Calculated properties

transfer of one hydrogen atom from CH3OH* to the surface, leaving CH3O*, on Rh(111) initially covered with 1.9 EtCp groups/nm², surface cell area 1.57 nm²; rev-vdW-DF2; O-H separation at the saddle point for the dissociating bond 1.52 Å; modulus of the imaginary harmonic frequency of the transition structure on a rigid slab 503 cm-1; q_Bader(ads) at the TS -0.33 e; ZPE correction to E_a,fwd -0.19 eV